Calculated properties

## AsGa, vacancy-tin pair (VGa–SnGa), net spin 1 μB at charge -1 and 0 μB at charge -2
HSE06 results
remark: such values missed their lab check
ħω_eff, charge state q = -1, along the -1/-2 configuration coordinate: 11 meV
E_rel (q = -2, from the q = -1 geometry): 0.22 eV
mean number of phonons emitted (Huang–Rhys factor) on relaxing in charge state -2 from the charge -1 geometry: 16
ħω_eff, charge state q = -2, along the -1/-2 configuration coordinate: 14 meV
full width at half maximum of the emission band at 0 K for electron capture at charge -1: 0.15 eV

## CdTe, hydrogen at an interstitial site (H_{i}), net spin 1 μB at charge 0 and 0 μB at charge -1
r2SCAN results
remark: one charge is never the lowest (negative U); one vibration describes it poorly; such values missed their lab check
ħω_eff, charge state q = 0, along the 0/-1 configuration coordinate: 12 meV
ħω_eff, charge state q = -1, along the 0/-1 configuration coordinate: 14 meV